First-principles data

Crystal	Space group	Case	Method	Remark	Heat of formation [eV per atom]	observed
ScGaGeTe	P2/m, monoclinic	(1,1) superlattice	GAM	doubtful: it includes the strain energy of another functional's geometry	0.0	-
orthorhombic IrSi	-	-	DFT-r2SCAN	-	-0.7	formation enthalpy = -133.89 kJ/mol, or -0.69383 eV/atom